First-principles data

[r2SCAN] cubic Rh (Fm-3m), Br_i center, most stable site, Br next to 6 Rh: partial charge on bromine from Bader analysis = -0.02 e, V_Bader(Br) = 12.2 Å^3
[LDA] rock-salt MgO with 4 Be for Mg in 16 formula units, one quasi-random cell, (001) film clamped to the lattice of TiN, space group P1 (remark: not checked against measurements): strain energy relative to the unstrained cell = 4.3 meV per formula unit, mean in-plane stress (positive for tension) = 3.1 GPa, ε_biaxial (positive in tension) = 1.23 %
[r2SCAN] Lu-doped wurtzite AlN with Lu on 16.7% of cation sites, (0001) film at -3% biaxial strain, one quasi-random Al40Lu8N48 cell (remark: the same calculation in r2SCAN+rVV10 missed its lab check): thickness-extensional coupling factor squared, k_t² = 3.6 %
[HSE06] 2H-WSe2 (P63/mmc), Si_Se center: nearest-neighbour Si–W distance, charge state 0 = 2.39 Å, distance of the Si atom from the lattice site, charge 0 = 0.29 Å
[DD-r²SCAN] Si, Os_Si center, in its lowest form at each charge: one third of the trace of the isotropic elastic dipole tensor, Tr(P)/3, in the 0 charge state (positive if the defect expands the lattice) = -1.1 eV
[r2SCAN] monoclinic HfZrO4 (P21), Ce_Zr center, an ordered alloy (remark: this charge state isn't settled): nearest-neighbour Ce–O distance, charge state +1 = 2.12 Å, distance of the Ce atom from the lattice site, charge +1 = 0.10 Å
[ωB97M-V/SMD//B3LYP-D4] third intermediate in the aqueous cleavage of the Sn-O bond of Sn(OH)3-OGa(OH)2(H2O) (a cluster model of an oxide of In, Ga, Zn or Sn, such as IGZO or ITO) by H2O2 (keeping its O-O bond), 3 further explicit waters, etchant at 1 mol/L, a path on which the metal first binds the new group; at this point: with the bond whole and a new group other than water on the metal: Sn-O Wiberg bond order (bond to the leaving group) = 0.11, IAO charge on the central Sn atom = 1.95 e, intrinsic atomic orbital (IAO) charge of the departing oxygen = -0.70 e
[PBE0-D3(BJ)//ωB97X-D3(BJ)] the gas-phase dissociative electron attachment e⁻ + SnCl3(NSi2H6) → SnCl2(NSi2H6)⁻ + Cl (remark: not checked against measurements): thermochemical reaction threshold ΔE(0 K) = -0.25 eV
[PBEsol ΔSCF on r²SCAN geometries] monoclinic InGaZnO4 (P2/m), V_Ga-Sn_Ga, Ga and Zn ordered in rows, charge -2, atom: Zn with 5 O at 1.97 to 2.08 Å, 3.1 Å from the defect (remark: such values missed their lab check, which had only other elements): Zn 2p XPS chemical shift relative to the defect-free host = -1.01 eV
[rev-vdW-DF2] an adatom of Ti on free-standing monolayer phosphorene (remark: the same atoms are lower as another defect; not checked against measurements): neutral formation energy referenced to hcp Ti = 1.67 eV
[RPBE//rev-vdW-DF2] the reaction NH3* → NH2* + H* on Ir(111) precovered with 1.2 (EtCp) per nm², 1.61 nm² cell (remark: the clean surface's cell may differ in width): change in transition-state energy from the clean surface, with both energies relative to the gas = 0.15 eV
[LDA] polar orthorhombic (Pca21) ZrO2 with In on 12.5% of the cation sites and compensating vacancies on 3.12% of the O sites, stress-free, one quasi-random Zr28In4O62 cell, lowest unconstrained path found for polarization reversal in 32 formula units (remark: not checked against measurements): ΔE_sw (switching barrier) = 29.3 meV per formula unit